We ran LAK on r2SCAN geometries on an H atom (neighbours Ga at 1.66 Å (which has 3 O), Zn at 1.96 Å (2 O), Zn at 2.04 Å (4 O); nearest O at 2.66 and 2.67 Å) at an O vacancy holding one H (charge 0; as H on metal; the missing O was bonded to 1 Ga and 2 Zn; nearest metals Zn at 1.9 Å, Ga at 1.9 Å, Zn at 2.2 Å, Ga at 2.8 Å and Zn at 2.9 Å) in InGaZnO<sub>4</sub> (amorphous) (remark: not checked against measurements; a learned potential made the glass; the structure isn't a minimum in HSE06; this form is never the stable one in HSE06) and found that its A<sub>iso</sub>(¹H) is 49.1 MHz, its ¹H HFCC (smallest-magnitude principal component) is 43.0 MHz, its principal ¹H hyperfine coupling constant of intermediate magnitude is 43.8 MHz and its ¹H A-tensor principal value (largest by absolute value) is 60.6 MHz.